HSE gives the (11-20) surface of CsSrBr3 [R3c] (8.4 Å film) (remark: doubtful: it includes the strain energy of another functional's geometry) a surface formation energy of 0.17 J m-2. r²SCAN gives Al2 Mo4 Ta1 W1(11-20) surface [R-3m] (film 4.4 angstroms in thickness) a surface formation energy of 2.37 J m-2. r²SCAN+rVV10 predicts that the (110) surface of Co2PdAl3 [P4/mmm] (7.9 Å film) has a surface formation energy of 2.17 J m-2. HSE predicts that O6 Ta2 Zn1(100) surface [P4<sub>2</sub>/mnm] (film 9.5 angstroms in thickness) has a surface formation energy of 0.93 J m-2. LDA gives Cs1 Li1 O4 Se1(110) surface [F-43m] (film 14.4 angstroms in thickness) (remark: doubtful: it includes the strain energy of another functional's geometry) a surface formation energy of 0.34 J m-2. r²SCAN+D3(BJ) predicts that Hf4 Mo1 Pd1(110) surface [P4/mmm] (film 7.0 angstroms in thickness) has a surface formation energy of 2.22 J m-2. PET-OMat-S (machine-learned potential) predicts that Ge2 Ni3(0001) surface [R-3m] (film 12.2 angstroms in thickness) has a surface formation energy of 1.25 J m-2. HSE12s predicts that Sc5 Sn1 Te5(100) surface [C2/m] (film 6.1 angstroms in thickness) (remark: doubtful: it includes the strain energy of another functional's geometry) has a surface formation energy of 1.11 J m-2. HISS gives ordered IrIn<sub>0.2</sub>Ga<sub>0.8</sub>(110) surface [P4/mmm] (film 8.5 angstroms in thickness) (remark: doubtful: it includes the strain energy of another functional's geometry) a surface formation energy of 1.82 J m-2. PET-MAD-S 1.6 (machine-learned potential) gives H1 Na2 P1 Zn1(010) surface [P2<sub>1</sub>/m] (film 9.9 angstroms in thickness) a surface formation energy of 0.59 J m-2. r²SCAN+SOC predicts that Ca1 N1 Rh1(110) surface [P4/mmm] (film 7.5 angstroms in thickness) has a surface formation energy of 0.85 J m-2. r²SCAN gives the (11-20) surface of ZrCuSn [P-6m2] (4.4 Å film) a surface formation energy of 1.43 J m-2. GGA-PBEsol gives the (100) surface of CoPt2 [I4/mmm] (4.0 Å film) a surface formation energy of 2.47 J m-2. GGA-PBEsol gives the (11-20) surface of AgCu3Ni2Sn2 [R-3m] (10.7 Å film) a surface formation energy of 1.17 J m-2. LDA gives Ag1 Ga1 Sc2(110) surface [P4/mmm] (film 7.0 angstroms in thickness) (remark: doubtful: it includes the strain energy of another functional's geometry) a surface formation energy of 1.43 J m-2. HSE gives hR24-WB<sub>3</sub>(10-10) surface (film 4.5 angstroms in thickness) (remark: doubtful: it includes the strain energy of another functional's geometry) a surface formation energy of 3.81 J m-2. GGA-PBEsol gives Ga1 Rh3(111) surface [Pm-3m] (film 10.9 angstroms in thickness) a surface formation energy of 1.79 J m-2. HSE12s predicts that the (110) surface of NbNi [P4/mmm] (13.4 Å film) (remark: doubtful: it includes the strain energy of another functional's geometry) has a surface formation energy of 2.36 J m-2. HSE predicts that Cu3 Ge2 Sc3 Si1(10-10) surface [P-62m] (film 11.1 angstroms in thickness) (remark: doubtful: it includes the strain energy of another functional's geometry) has a surface formation energy of 1.76 J m-2. MACE-MPA-0 (machine-learned potential) gives Co2 Cu2 In3 Sb3(11-20) surface [P3m1] (film 4.1 angstroms in thickness) a surface formation energy of 0.54 J m-2. MACE-MPA-0 (machine-learned potential) gives Al1 Ni3(10-10) surface [P6<sub>3</sub>/mmc] (film 8.7 angstroms in thickness) a surface formation energy of 2.19 J m-2. rev-vdW-DF2 predicts that F1 Se1 Y1(11-20) surface [P6<sub>3</sub>/mmc] (film 5.9 angstroms in thickness) (remark: doubtful: it includes the strain energy of another functional's geometry) has a surface formation energy of 1.02 J m-2. r²SCAN+SOC gives the (100) surface of Pb4CdS5 [I4/m] (9.2 Å film) a surface formation energy of 0.34 J m-2. SevenNet-l3i5 (machine-learned potential) predicts that the (010) surface of LaZnAl [Pnma] (9.3 Å film) has a surface formation energy of 0.81 J m-2.